Relaxed structures from a DFT study of Si2H6 adsorbed on bare TiN(111), ending in Ti

They can include metastable forms and reference structures, such as a clean host or a free molecule. Learned potentials proposed many of the starting structures, and made any amorphous part.

A slab (H6N36O12Si2Ti48, net moment 7.6 μB), relaxed in r2SCAN+rVV10 with the first 48 atoms held:
104
Lattice="10.3475 0 0 -5.1737 8.9612 0 0 0 29" pbc="T T F"
O 1.725 0 5
O 6.898 0 5
O -0.862 1.494 5
O 4.311 1.494 5
O 1.725 2.987 5
O 6.898 2.987 5
O -0.862 4.481 5
O 4.311 4.481 5
O -3.449 5.974 5
O 1.725 5.974 5
O -0.862 7.468 5
O 4.311 7.468 5
Ti 3.449 0 5.95
Ti 8.623 0 5.95
Ti 0.862 1.494 5.95
Ti 6.036 1.494 5.95
Ti -1.725 2.987 5.95
Ti 3.449 2.987 5.95
Ti 0.862 4.481 5.95
Ti 6.036 4.481 5.95
Ti -1.725 5.974 5.95
Ti 3.449 5.974 5.95
Ti -4.311 7.468 5.95
Ti 0.862 7.468 5.95
N 0 0 7.17
N 5.174 0 7.17
N 2.587 1.494 7.17
N 7.761 1.494 7.17
N 0 2.987 7.17
N 5.174 2.987 7.17
N -2.587 4.481 7.17
N 2.587 4.481 7.17
N 0 5.974 7.17
N 5.174 5.974 7.17
N -2.587 7.468 7.17
N 2.587 7.468 7.17
Ti 1.725 0 8.389
Ti 6.898 0 8.389
Ti -0.862 1.494 8.389
Ti 4.311 1.494 8.389
Ti 1.725 2.987 8.389
Ti 6.898 2.987 8.389
Ti -0.862 4.481 8.389
Ti 4.311 4.481 8.389
Ti -3.449 5.974 8.389
Ti 1.725 5.974 8.389
Ti -0.862 7.468 8.389
Ti 4.311 7.468 8.389
N 3.453 0.004 9.63
N 8.626 -0.001 9.63
N 0.865 1.5 9.63
N 6.039 1.493 9.63
N -1.721 2.988 9.63
N 3.453 2.992 9.629
N 0.861 4.482 9.629
N 6.043 4.476 9.626
N -1.728 5.977 9.628
N 3.45 5.977 9.626
N -4.306 7.476 9.627
N 0.861 7.472 9.63
Ti 5.19 5.975 10.823
Ti 0.005 0.003 10.874
Ti 2.59 1.501 10.867
Ti 7.763 1.488 10.865
Ti 0.001 2.989 10.874
Ti 5.178 2.987 10.873
Ti -2.581 4.475 10.868
Ti 2.579 4.483 10.861
Ti -0.005 5.974 10.868
Ti -2.581 7.475 10.868
Ti 2.579 7.468 10.862
Ti 0.001 8.96 10.874
N 1.735 0.015 12.075
N 6.903 0.002 12.087
N -0.86 1.494 12.09
N 4.314 1.499 12.091
N 1.728 2.993 12.087
N 6.91 2.979 12.075
N -0.861 4.483 12.09
N 4.315 4.482 12.068
N -3.439 5.978 12.08
N 1.703 5.978 12.073
N -0.861 7.473 12.088
N 4.316 7.475 12.067
Ti 3.446 0.013 13.214
Ti 0.872 1.496 13.215
Ti 6.051 1.509 13.214
Ti 3.45 3.004 13.225
Ti 8.619 2.99 13.214
Ti 0.871 4.498 13.217
Ti 6.035 4.468 13.245
Ti -1.712 5.983 13.216
Ti 3.463 5.983 13.192
Ti -4.311 7.494 13.245
Ti 0.873 7.471 13.218
Ti 3.448 8.96 13.226
H 5.202 5.98 13.652
H 6.116 4.819 15.159
H 6.121 7.148 15.157
Si 4.987 5.985 15.318
Si 4.857 5.982 17.667
H 4.137 4.755 18.09
H 4.095 7.181 18.095
H 6.207 6.004 18.287

A slab (H6N36O12Si2Ti48, net moment 2.5 μB), relaxed in r2SCAN+rVV10 with the first 48 atoms held:
104
Lattice="10.3475 0 0 -5.1737 8.9612 0 0 0 29" pbc="T T F"
O 1.725 0 5
O 6.898 0 5
O -0.862 1.494 5
O 4.311 1.494 5
O 1.725 2.987 5
O 6.898 2.987 5
O -0.862 4.481 5
O 4.311 4.481 5
O -3.449 5.974 5
O 1.725 5.974 5
O -0.862 7.468 5
O 4.311 7.468 5
Ti 3.449 0 5.95
Ti 8.623 0 5.95
Ti 0.862 1.494 5.95
Ti 6.036 1.494 5.95
Ti -1.725 2.987 5.95
Ti 3.449 2.987 5.95
Ti 0.862 4.481 5.95
Ti 6.036 4.481 5.95
Ti -1.725 5.974 5.95
Ti 3.449 5.974 5.95
Ti -4.311 7.468 5.95
Ti 0.862 7.468 5.95
N 0 0 7.17
N 5.174 0 7.17
N 2.587 1.494 7.17
N 7.761 1.494 7.17
N 0 2.987 7.17
N 5.174 2.987 7.17
N -2.587 4.481 7.17
N 2.587 4.481 7.17
N 0 5.974 7.17
N 5.174 5.974 7.17
N -2.587 7.468 7.17
N 2.587 7.468 7.17
Ti 1.725 0 8.389
Ti 6.898 0 8.389
Ti -0.862 1.494 8.389
Ti 4.311 1.494 8.389
Ti 1.725 2.987 8.389
Ti 6.898 2.987 8.389
Ti -0.862 4.481 8.389
Ti 4.311 4.481 8.389
Ti -3.449 5.974 8.389
Ti 1.725 5.974 8.389
Ti -0.862 7.468 8.389
Ti 4.311 7.468 8.389
N 3.449 0.002 9.633
N 8.63 0.004 9.624
N 0.865 1.49 9.632
N 6.035 1.5 9.626
N -1.726 2.989 9.623
N 3.444 2.988 9.627
N 0.861 4.483 9.625
N 6.033 4.483 9.63
N -1.722 5.975 9.628
N 3.455 5.979 9.627
N -4.305 7.465 9.632
N 0.865 7.477 9.629
Ti 5.167 0.014 10.87
Ti 2.581 1.494 10.886
Ti 7.762 1.488 10.852
Ti -0.009 2.979 10.85
Ti 5.156 2.982 10.872
Ti -2.581 4.479 10.854
Ti 2.588 4.484 10.858
Ti -0.006 5.989 10.86
Ti 5.176 5.983 10.876
Ti -2.578 7.459 10.866
Ti 2.595 7.475 10.87
Ti -5.162 8.949 10.868
N 1.733 0.001 12.1
N 6.889 0.004 12.084
N -0.853 1.49 12.086
N 4.304 1.509 12.089
N 1.73 2.988 12.088
N 6.881 2.984 12.052
N -0.86 4.472 12.062
N 4.292 4.483 12.086
N -3.43 5.965 12.096
N 1.747 6.013 12.072
N -0.854 7.482 12.094
N 4.315 7.457 12.077
Ti 0.87 4.503 13.133
Ti 8.646 0.016 13.201
Ti 0.824 1.528 13.248
Ti 6.061 1.501 13.211
Ti 3.447 2.986 13.219
Ti 6.048 4.469 13.212
Ti 3.462 5.985 13.209
Ti -4.296 7.51 13.22
Ti 0.872 7.483 13.205
Ti -1.713 8.956 13.21
Ti 8.58 2.983 13.257
Ti -1.715 5.954 13.252
H 7.752 1.431 14.147
H 0.007 0.002 14.203
H -2.56 7.487 14.197
H 5.881 4.608 15.03
Si -0.211 3.536 15.124
Si 7.522 4.265 15.149
H -0.102 3.518 16.608
H 7.575 4.518 16.611

A slab (H6N36O12Si2Ti48, net moment 4.9 μB), relaxed in rev-vdW-DF2 with the first 48 atoms held:
104
Lattice="10.362 0 0 -5.181 8.9737 0 0 0 29.0406" pbc="T T F"
O 1.727 0 5.007
O 6.908 0 5.007
O -0.863 1.496 5.007
O 4.317 1.496 5.007
O 1.727 2.991 5.007
O 6.908 2.991 5.007
O -0.863 4.487 5.007
O 4.317 4.487 5.007
O -3.454 5.982 5.007
O 1.727 5.982 5.007
O -0.863 7.479 5.007
O 4.317 7.479 5.007
Ti 3.454 0 5.958
Ti 8.635 0 5.958
Ti 0.863 1.496 5.958
Ti 6.045 1.496 5.958
Ti -1.727 2.991 5.958
Ti 3.454 2.991 5.958
Ti 0.863 4.487 5.958
Ti 6.045 4.487 5.958
Ti -1.727 5.982 5.958
Ti 3.454 5.982 5.958
Ti -4.317 7.479 5.958
Ti 0.863 7.479 5.958
N 0 0 7.18
N 5.181 0 7.18
N 2.591 1.496 7.18
N 7.772 1.496 7.18
N 0 2.991 7.18
N 5.181 2.991 7.18
N -2.591 4.487 7.18
N 2.591 4.487 7.18
N 0 5.982 7.18
N 5.181 5.982 7.18
N -2.591 7.479 7.18
N 2.591 7.479 7.18
Ti 1.727 0 8.401
Ti 6.908 0 8.401
Ti -0.863 1.496 8.401
Ti 4.317 1.496 8.401
Ti 1.727 2.991 8.401
Ti 6.908 2.991 8.401
Ti -0.863 4.487 8.401
Ti 4.317 4.487 8.401
Ti -3.454 5.982 8.401
Ti 1.727 5.982 8.401
Ti -0.863 7.479 8.401
Ti 4.317 7.479 8.401
N 3.457 0.005 9.642
N 0.866 1.502 9.641
N 6.048 1.494 9.64
N -1.724 2.991 9.641
N 3.458 2.997 9.64
N 0.861 4.489 9.64
N 6.051 4.482 9.637
N -1.731 5.985 9.64
N 3.455 5.985 9.638
N -4.312 7.486 9.639
N 0.861 7.482 9.64
N 3.457 8.973 9.641
Ti 5.199 5.983 10.841
Ti 0.004 0.006 10.886
Ti 2.595 1.506 10.879
Ti 7.775 1.487 10.877
Ti 0.001 2.994 10.887
Ti 5.186 2.989 10.884
Ti -2.584 4.481 10.88
Ti 2.58 4.49 10.874
Ti -0.007 5.983 10.88
Ti -2.584 7.486 10.881
Ti 2.58 7.477 10.874
Ti 0.001 8.973 10.887
N 1.739 0.019 12.1
N 6.913 0 12.116
N -0.862 1.493 12.117
N 4.319 1.503 12.116
N 1.732 2.998 12.115
N 6.922 2.978 12.1
N -0.864 4.491 12.117
N 4.32 4.488 12.088
N -3.443 5.986 12.109
N 1.703 5.986 12.105
N -0.865 7.481 12.116
N 4.32 7.485 12.087
Ti 3.451 0.014 13.219
Ti 0.871 1.502 13.217
Ti 6.054 1.505 13.216
Ti -1.728 2.991 13.217
Ti 3.459 3.013 13.233
Ti 0.867 4.497 13.22
Ti 6.04 4.47 13.249
Ti -1.719 5.99 13.225
Ti 3.468 5.99 13.203
Ti -4.322 7.505 13.249
Ti 0.867 7.485 13.221
Ti 3.456 8.966 13.233
H 5.209 5.987 13.669
H 6.176 4.82 15.163
H 6.182 7.159 15.161
Si 5.04 5.99 15.343
Si 4.952 6.004 17.705
H 4.22 7.23 18.137
H 4.21 4.79 18.152
H 6.323 6.002 18.298

A slab (H6N36O12Si2Ti48, net moment 4.9 μB), relaxed in vdW-DF2 with the first 48 atoms held:
104
Lattice="10.6041 0 0 -5.3021 9.1834 0 0 0 29.7192" pbc="T T F"
O 1.768 0 5.124
O 7.069 0 5.124
O -0.883 1.531 5.124
O 4.418 1.531 5.124
O 1.768 3.061 5.124
O 7.069 3.061 5.124
O -0.883 4.592 5.124
O 4.418 4.592 5.124
O -3.535 6.122 5.124
O 1.768 6.122 5.124
O -0.883 7.653 5.124
O 4.418 7.653 5.124
Ti 3.534 0 6.098
Ti 8.837 0 6.098
Ti 0.883 1.531 6.098
Ti 6.186 1.531 6.098
Ti -1.768 3.061 6.098
Ti 3.534 3.061 6.098
Ti 0.883 4.592 6.098
Ti 6.186 4.592 6.098
Ti -1.768 6.122 6.098
Ti 3.534 6.122 6.098
Ti -4.418 7.653 6.098
Ti 0.883 7.653 6.098
N 0 0 7.348
N 5.302 0 7.348
N 2.651 1.531 7.348
N 7.953 1.531 7.348
N 0 3.061 7.348
N 5.302 3.061 7.348
N -2.651 4.592 7.348
N 2.651 4.592 7.348
N 0 6.122 7.348
N 5.302 6.122 7.348
N -2.651 7.653 7.348
N 2.651 7.653 7.348
Ti 1.768 0 8.597
Ti 7.069 0 8.597
Ti -0.883 1.531 8.597
Ti 4.418 1.531 8.597
Ti 1.768 3.061 8.597
Ti 7.069 3.061 8.597
Ti -0.883 4.592 8.597
Ti 4.418 4.592 8.597
Ti -3.535 6.122 8.597
Ti 1.768 6.122 8.597
Ti -0.883 7.653 8.597
Ti 4.418 7.653 8.597
N 3.537 0.004 9.863
N 0.885 1.534 9.862
N 6.188 1.53 9.861
N -1.765 3.061 9.862
N 3.538 3.066 9.862
N 0.883 4.593 9.861
N 6.191 4.59 9.862
N -1.772 6.124 9.862
N 3.539 6.124 9.862
N -4.414 7.658 9.863
N 0.883 7.657 9.861
N 3.538 9.182 9.863
Ti 0.003 0.001 11.142
Ti 2.654 1.541 11.128
Ti 7.956 1.522 11.126
Ti 0.001 3.063 11.135
Ti 5.306 3.062 11.139
Ti -2.646 4.584 11.133
Ti 2.643 4.595 11.127
Ti -0.004 6.123 11.127
Ti 5.324 6.122 11.099
Ti -2.646 7.662 11.133
Ti 2.643 7.651 11.127
Ti 0.001 9.182 11.135
N 1.776 0.013 12.384
N 7.072 0.002 12.393
N -0.883 1.53 12.393
N 4.419 1.536 12.393
N 1.77 3.064 12.392
N 7.08 3.053 12.384
N -0.882 4.593 12.393
N 4.421 4.591 12.377
N -3.521 6.125 12.391
N 1.744 6.125 12.386
N -0.883 7.657 12.392
N 4.421 7.66 12.376
Ti 3.531 0.011 13.525
Ti 8.833 0.002 13.536
Ti 0.889 1.53 13.523
Ti 6.192 1.545 13.522
Ti 3.534 3.072 13.536
Ti 8.834 3.062 13.523
Ti 0.89 4.599 13.524
Ti -1.752 6.129 13.519
Ti 3.548 6.129 13.524
Ti 0.889 7.66 13.524
Ti 6.18 4.572 13.589
Ti -4.424 7.682 13.589
H 5.329 6.126 14.022
H 6.135 4.96 15.573
H 6.136 7.298 15.572
Si 5.046 6.129 15.753
Si 4.903 6.129 18.141
H 4.159 4.916 18.558
H 4.148 7.334 18.56
H 6.238 6.136 18.789

A slab (H6N36O12Si2Ti48, net moment 6.1 μB), relaxed in RPBE with the first 48 atoms held:
104
Lattice="10.4686 0 0 -5.2343 9.066 0 0 0 29.3393" pbc="T T F"
O 1.745 0 5.059
O 6.979 0 5.059
O -0.872 1.512 5.059
O 4.361 1.512 5.059
O 1.745 3.022 5.059
O 6.979 3.022 5.059
O -0.872 4.533 5.059
O 4.361 4.533 5.059
O -3.489 6.044 5.059
O 1.745 6.044 5.059
O -0.872 7.555 5.059
O 4.361 7.555 5.059
Ti 3.489 0 6.02
Ti 8.724 0 6.02
Ti 0.872 1.512 6.02
Ti 6.107 1.512 6.02
Ti -1.745 3.022 6.02
Ti 3.489 3.022 6.02
Ti 0.872 4.533 6.02
Ti 6.107 4.533 6.02
Ti -1.745 6.044 6.02
Ti 3.489 6.044 6.02
Ti -4.361 7.555 6.02
Ti 0.872 7.555 6.02
N 0 0 7.254
N 5.234 0 7.254
N 2.617 1.512 7.254
N 7.852 1.512 7.254
N 0 3.022 7.254
N 5.234 3.022 7.254
N -2.617 4.533 7.254
N 2.617 4.533 7.254
N 0 6.044 7.254
N 5.234 6.044 7.254
N -2.617 7.555 7.254
N 2.617 7.555 7.254
Ti 1.745 0 8.487
Ti 6.979 0 8.487
Ti -0.872 1.512 8.487
Ti 4.361 1.512 8.487
Ti 1.745 3.022 8.487
Ti 6.979 3.022 8.487
Ti -0.872 4.533 8.487
Ti 4.361 4.533 8.487
Ti -3.489 6.044 8.487
Ti 1.745 6.044 8.487
Ti -0.872 7.555 8.487
Ti 4.361 7.555 8.487
N 3.492 0.005 9.741
N 8.727 -0.001 9.741
N 0.875 1.517 9.741
N 6.11 1.51 9.74
N -1.742 3.022 9.741
N 3.493 3.028 9.74
N 0.871 4.535 9.74
N 6.113 4.529 9.738
N -1.749 6.047 9.74
N 3.492 6.047 9.738
N -4.356 7.563 9.739
N 0.871 7.559 9.74
Ti 0.004 0.004 11.002
Ti 2.62 1.521 10.992
Ti 7.854 1.504 10.99
Ti 0.001 3.024 11
Ti 5.239 3.022 11
Ti -2.611 4.527 10.995
Ti 2.608 4.536 10.988
Ti -0.005 6.045 10.993
Ti 5.253 6.044 10.951
Ti -2.611 7.564 10.995
Ti 2.608 7.555 10.988
Ti 0.001 9.065 11
N 1.755 0.016 12.226
N 6.983 0.001 12.239
N -0.871 1.51 12.24
N 4.363 1.518 12.24
N 1.749 3.028 12.239
N 6.991 3.013 12.226
N -0.872 4.537 12.24
N 4.366 4.534 12.215
N -3.478 6.048 12.233
N 1.722 6.048 12.228
N -0.872 7.559 12.239
N 4.366 7.563 12.214
Ti 3.507 6.052 13.337
Ti 3.486 0.014 13.352
Ti 0.881 1.516 13.351
Ti 6.117 1.524 13.35
Ti -1.746 3.024 13.351
Ti 3.492 3.04 13.365
Ti 0.878 4.545 13.354
Ti 6.101 4.523 13.391
Ti -1.734 6.052 13.354
Ti -4.367 7.577 13.391
Ti 0.877 7.562 13.354
Ti 3.489 9.064 13.366
H 5.261 6.049 13.82
H 6.174 4.873 15.348
H 6.176 7.229 15.346
Si 5.048 6.051 15.513
Si 4.918 6.054 17.898
H 4.182 4.826 18.333
H 4.156 7.267 18.331
H 6.273 6.07 18.537

A slab (H6N36O12Si2Ti48), relaxed in rev-vdW-DF2 with the first 48 atoms held:
104
Lattice="10.362 0 0 -5.181 8.9737 0 0 0 29.0406" pbc="T T F"
O 1.727 0 5.007
O 6.908 0 5.007
O -0.863 1.496 5.007
O 4.317 1.496 5.007
O 1.727 2.991 5.007
O 6.908 2.991 5.007
O -0.863 4.487 5.007
O 4.317 4.487 5.007
O -3.454 5.982 5.007
O 1.727 5.982 5.007
O -0.863 7.479 5.007
O 4.317 7.479 5.007
Ti 3.454 0 5.958
Ti 8.635 0 5.958
Ti 0.863 1.496 5.958
Ti 6.045 1.496 5.958
Ti -1.727 2.991 5.958
Ti 3.454 2.991 5.958
Ti 0.863 4.487 5.958
Ti 6.045 4.487 5.958
Ti -1.727 5.982 5.958
Ti 3.454 5.982 5.958
Ti -4.317 7.479 5.958
Ti 0.863 7.479 5.958
N 0 0 7.18
N 5.181 0 7.18
N 2.591 1.496 7.18
N 7.772 1.496 7.18
N 0 2.991 7.18
N 5.181 2.991 7.18
N -2.591 4.487 7.18
N 2.591 4.487 7.18
N 0 5.982 7.18
N 5.181 5.982 7.18
N -2.591 7.479 7.18
N 2.591 7.479 7.18
Ti 1.727 0 8.401
Ti 6.908 0 8.401
Ti -0.863 1.496 8.401
Ti 4.317 1.496 8.401
Ti 1.727 2.991 8.401
Ti 6.908 2.991 8.401
Ti -0.863 4.487 8.401
Ti 4.317 4.487 8.401
Ti -3.454 5.982 8.401
Ti 1.727 5.982 8.401
Ti -0.863 7.479 8.401
Ti 4.317 7.479 8.401
N 3.453 0.001 9.644
N 8.642 0.005 9.638
N 0.866 1.491 9.645
N 6.043 1.502 9.64
N -1.727 2.993 9.638
N 3.447 2.993 9.639
N 0.861 4.489 9.638
N 6.042 4.489 9.642
N -1.724 5.982 9.642
N 3.46 5.988 9.639
N -4.311 7.476 9.644
N 0.865 7.489 9.641
Ti 5.171 0.016 10.884
Ti 2.586 1.493 10.895
Ti 7.772 1.49 10.867
Ti -0.007 2.983 10.869
Ti 5.162 2.988 10.882
Ti -2.583 4.485 10.869
Ti 2.59 4.495 10.869
Ti -0.002 5.996 10.874
Ti 5.183 5.988 10.886
Ti -2.579 7.468 10.879
Ti 2.598 7.487 10.879
Ti -5.17 8.959 10.883
N 1.738 0.003 12.122
N 6.899 0.003 12.108
N -0.855 1.492 12.108
N 4.307 1.514 12.119
N 1.73 2.99 12.108
N 6.889 2.99 12.076
N -0.859 4.478 12.086
N 4.295 4.49 12.112
N -3.437 5.972 12.115
N 1.75 6.022 12.101
N -0.852 7.49 12.121
N 4.319 7.461 12.107
Ti 0.874 4.507 13.15
Ti 8.661 0.02 13.218
Ti 6.072 1.5 13.22
Ti 3.442 2.992 13.22
Ti 6.053 4.479 13.215
Ti 3.465 5.992 13.209
Ti -4.297 7.524 13.233
Ti 0.873 7.49 13.207
Ti -1.72 8.961 13.219
Ti 0.82 1.523 13.262
Ti 8.59 2.987 13.268
Ti -1.725 5.965 13.259
H 7.761 1.437 14.182
H -2.563 7.494 14.225
H -5.174 8.971 14.234
H 5.86 4.596 15.047
Si -0.202 3.511 15.144
Si 7.519 4.277 15.168
H -0.099 3.491 16.638
H 7.573 4.528 16.64

A slab (H6N36O12Si2Ti48), relaxed in vdW-DF2 with the first 48 atoms held:
104
Lattice="10.6041 0 0 -5.3021 9.1834 0 0 0 29.7192" pbc="T T F"
O 1.768 0 5.124
O 7.069 0 5.124
O -0.883 1.531 5.124
O 4.418 1.531 5.124
O 1.768 3.061 5.124
O 7.069 3.061 5.124
O -0.883 4.592 5.124
O 4.418 4.592 5.124
O -3.535 6.122 5.124
O 1.768 6.122 5.124
O -0.883 7.653 5.124
O 4.418 7.653 5.124
Ti 3.534 0 6.098
Ti 8.837 0 6.098
Ti 0.883 1.531 6.098
Ti 6.186 1.531 6.098
Ti -1.768 3.061 6.098
Ti 3.534 3.061 6.098
Ti 0.883 4.592 6.098
Ti 6.186 4.592 6.098
Ti -1.768 6.122 6.098
Ti 3.534 6.122 6.098
Ti -4.418 7.653 6.098
Ti 0.883 7.653 6.098
N 0 0 7.348
N 5.302 0 7.348
N 2.651 1.531 7.348
N 7.953 1.531 7.348
N 0 3.061 7.348
N 5.302 3.061 7.348
N -2.651 4.592 7.348
N 2.651 4.592 7.348
N 0 6.122 7.348
N 5.302 6.122 7.348
N -2.651 7.653 7.348
N 2.651 7.653 7.348
Ti 1.768 0 8.597
Ti 7.069 0 8.597
Ti -0.883 1.531 8.597
Ti 4.418 1.531 8.597
Ti 1.768 3.061 8.597
Ti 7.069 3.061 8.597
Ti -0.883 4.592 8.597
Ti 4.418 4.592 8.597
Ti -3.535 6.122 8.597
Ti 1.768 6.122 8.597
Ti -0.883 7.653 8.597
Ti 4.418 7.653 8.597
N 3.532 0.001 9.865
N 8.842 0.006 9.859
N 0.883 1.529 9.868
N 6.185 1.539 9.862
N -1.768 3.064 9.864
N 3.529 3.064 9.862
N 0.881 4.591 9.863
N 6.185 4.592 9.867
N -1.765 6.118 9.865
N 3.541 6.125 9.86
N -4.414 7.649 9.864
N 0.884 7.66 9.86
Ti 5.294 0.017 11.127
Ti 2.645 1.527 11.141
Ti 7.956 1.528 11.119
Ti -0.012 3.056 11.129
Ti 5.285 3.061 11.141
Ti -2.648 4.586 11.131
Ti 2.649 4.597 11.12
Ti -0.003 6.13 11.124
Ti 5.305 6.125 11.142
Ti -2.638 7.641 11.122
Ti 2.659 7.663 11.125
Ti -5.293 9.169 11.127
N 7.059 0.002 12.383
N -0.877 1.522 12.39
N 4.406 1.55 12.393
N 1.766 3.063 12.392
N 7.049 3.062 12.372
N -0.88 4.584 12.384
N 4.4 4.592 12.401
N -3.522 6.106 12.398
N 1.789 6.16 12.38
N 4.417 7.633 12.381
N -0.871 7.67 12.39
N -3.522 9.178 12.392
Ti 8.858 0.008 13.525
Ti 6.205 1.522 13.522
Ti 3.518 3.055 13.525
Ti 0.893 4.609 13.482
Ti 3.538 6.132 13.507
Ti -4.402 7.698 13.531
Ti 0.89 7.662 13.5
Ti -1.757 9.174 13.518
Ti 0.841 1.546 13.565
Ti 8.804 3.057 13.607
Ti 6.192 4.578 13.563
Ti -1.776 6.118 13.557
H 7.925 1.453 14.466
H -2.632 7.685 14.503
H 5.308 9.165 14.513
H 6.134 4.648 15.437
Si -0.062 3.391 15.461
Si 7.756 4.421 15.516
H 0.009 3.348 16.948
H 7.888 4.701 16.967

A slab (H6N36O12Si2Ti48), relaxed in RPBE with the first 48 atoms held:
104
Lattice="10.4686 0 0 -5.2343 9.066 0 0 0 29.3393" pbc="T T F"
O 1.745 0 5.059
O 6.979 0 5.059
O -0.872 1.512 5.059
O 4.361 1.512 5.059
O 1.745 3.022 5.059
O 6.979 3.022 5.059
O -0.872 4.533 5.059
O 4.361 4.533 5.059
O -3.489 6.044 5.059
O 1.745 6.044 5.059
O -0.872 7.555 5.059
O 4.361 7.555 5.059
Ti 3.489 0 6.02
Ti 8.724 0 6.02
Ti 0.872 1.512 6.02
Ti 6.107 1.512 6.02
Ti -1.745 3.022 6.02
Ti 3.489 3.022 6.02
Ti 0.872 4.533 6.02
Ti 6.107 4.533 6.02
Ti -1.745 6.044 6.02
Ti 3.489 6.044 6.02
Ti -4.361 7.555 6.02
Ti 0.872 7.555 6.02
N 0 0 7.254
N 5.234 0 7.254
N 2.617 1.512 7.254
N 7.852 1.512 7.254
N 0 3.022 7.254
N 5.234 3.022 7.254
N -2.617 4.533 7.254
N 2.617 4.533 7.254
N 0 6.044 7.254
N 5.234 6.044 7.254
N -2.617 7.555 7.254
N 2.617 7.555 7.254
Ti 1.745 0 8.487
Ti 6.979 0 8.487
Ti -0.872 1.512 8.487
Ti 4.361 1.512 8.487
Ti 1.745 3.022 8.487
Ti 6.979 3.022 8.487
Ti -0.872 4.533 8.487
Ti 4.361 4.533 8.487
Ti -3.489 6.044 8.487
Ti 1.745 6.044 8.487
Ti -0.872 7.555 8.487
Ti 4.361 7.555 8.487
N 3.488 0.002 9.743
N 8.731 0.005 9.737
N 0.875 1.506 9.745
N 6.105 1.518 9.738
N -1.745 3.023 9.738
N 3.483 3.024 9.738
N 0.87 4.536 9.737
N 6.105 4.535 9.741
N -1.741 6.044 9.742
N 3.496 6.05 9.737
N -4.355 7.553 9.744
N 0.874 7.566 9.74
Ti 5.223 0.018 10.998
Ti 2.611 1.508 11.011
Ti 7.852 1.504 10.98
Ti -0.008 3.012 10.981
Ti 5.216 3.02 10.997
Ti -2.607 4.531 10.982
Ti 2.617 4.542 10.981
Ti -0.002 6.059 10.986
Ti 5.237 6.05 10.999
Ti -2.605 7.544 10.993
Ti 2.625 7.563 10.994
Ti -5.223 9.05 10.998
N 1.756 0.005 12.246
N 6.97 0.003 12.231
N -0.864 1.509 12.235
N 4.352 1.531 12.242
N 1.749 3.02 12.236
N 6.96 3.02 12.199
N -0.868 4.524 12.209
N 4.341 4.537 12.238
N -3.473 6.034 12.241
N 1.767 6.084 12.228
N 4.364 7.538 12.23
N -0.86 7.568 12.247
Ti 0.881 4.554 13.278
Ti 3.503 6.054 13.34
Ti 0.884 7.572 13.339
Ti 8.749 0.022 13.35
Ti 0.828 1.541 13.398
Ti 6.136 1.513 13.354
Ti 3.482 3.023 13.351
Ti 8.674 3.018 13.409
Ti 6.121 4.525 13.352
Ti -1.745 6.027 13.397
Ti -4.339 7.607 13.365
Ti -1.738 9.054 13.351
H 7.84 1.447 14.324
H -2.586 7.578 14.366
H -5.23 9.064 14.375
H 5.924 4.65 15.19
Si -0.229 3.619 15.301
Si 7.597 4.331 15.318
H -0.111 3.59 16.797
H 7.622 4.567 16.797
